Simulation summary

Th2CBr [P63/mmc], partner: Mg(0001)
functional: DFT-PBEsol
PBEsol-calculated adhesion work with the magnesium (0001) surface: 1.41 J/m^2
PBEsol wetting ratio with Mg(0001): 1.12